Task: estimate the HSE06 (relaxed in HSE06) + transition-state theory with r2SCAN prefactors result for oxygen vacancy in low-density amorphous InGaZnO₄ (5.24 g/cm³) (168-atom model no. 8) (remark: a learned potential made the glass; not checked against measurements).
Answer: defect diffusivity at 100 °C in charge state +2, as log10(D in cm²/s) -24.2, defect diffusivity at 200 °C in charge state +2, as log10(D in cm²/s) -19.3, defect diffusivity at 300 °C in charge state +2, as log10(D in cm²/s) -16.1 and defect diffusivity at 400 °C in charge state +2, as log10(D in cm²/s) -13.8